When MnAlSi in P4/nmm is calculated with r²SCAN, the magnetic moment per atom is 0.71 μ_B/atom. When gold on the titanium site (AuTi) in ZnTi2N in P63/mmc (Au doping level: 25%) is calculated with revTPSS, the electronic DOS in a window of about ±0.4 eV centered on the Fermi energy is 0.366 states/eV per atom. We ran SevenNet-l3i5 (machine-learned potential) on the (110) surface plane of MoTa2 in I4/mmm (thickness t = 9.1 Å) and found that its E_surf is 2.10 J/m². When the (100) surface plane of Al5Ti2 in C2/m (thickness t = 17.0 Å) is calculated with r²SCAN, the theoretical electronic band gap is 0.00 eV. We ran r²SCAN on IrKS2 in R-3m and found that its lattice parameter along the a axis is 3.707 Å, its unit-cell edge length c is 20.12 Å, its theoretical density is 6.145 g/cm3, its mean nearest-neighbour distance is 2.585 Å and its separation of the closest pair of atoms is 2.415 Å. We ran r²SCAN on a neutral copper-site vacancy (VCu) in CuCo4Nb in F-43m (24-atom supercell) and found that its electronic DOS in a window of about ±0.4 eV centered on the Fermi energy is 0.959 states/eV per atom, its spin polarization near E_F is -50.61 % and its highest spin magnetic moment among all atomic sites is 1.698 μ_B. When the (110) surface plane of SnCoRuMn in F-43m (thickness t = 8.6 Å) is calculated with r²SCAN (remark: doubtful), the E_surf is 1.74 J/m². We ran DSH on brownmillerite In2Sr2O5 and found that its theoretical maximum bandgap in the neighbourhood of the Fermi energy is 3.550 eV and its theoretical electronic gap between occupied and empty levels is 3.550 eV. When arsenic on the sulfur site (AsS) (site 3 of 3) in Hg6S5Te in C2 (site fraction 1/15) is calculated with DFT-LDA (remark: doubtful: it includes the strain energy of another functional's geometry), the substitution energy is 0.92 eV. We ran GAM on GaRh6Sc5 in Immm (remark: doubtful: it includes the strain energy of another functional's geometry) and found that its heat of formation is -0.90 eV per atom. When the (10-11) surface of Pt2CuIn4 in R-3m (7.4 Å film) is calculated with HSEsol (remark: doubtful: it includes the strain energy of another functional's geometry), the E_surf is 0.88 J/m². We ran r2SCAN+rVV10 on germanium on the indium site (GeIn) in PtInAgO4 in Imma (site fraction 1/4) and found that its theoretical maximum bandgap in the neighbourhood of the Fermi energy is 0.955 eV and its theoretical electronic gap between occupied and empty levels is 0.000 eV. When Ni2FeNb in I4/mmm is calculated with HSE, the theoretical electronic band gap is 0.00 eV. We ran r²SCAN on the (001) surface plane of Ca4O3F2 in C2/m (thickness t = 14.3 Å) and found that its electron affinity χ is 0.83 eV. We ran GGA-PBEsol on CoCu3Au4In4 in P2/m and found that its electronic DOS in a window of about ±0.4 eV centered on the Fermi energy is 0.395 states/eV per atom and its alloy formation enthalpy from the Imma parent compounds CuAuIn and CoAuIn is -13.41 meV/atom. When the (111) surface plane of dimagnesium carbide in Fm-3m (thickness t = 12.5 Å) is calculated with PET-OMAD-S (machine-learned potential), the E_surf is 0.93 J/m².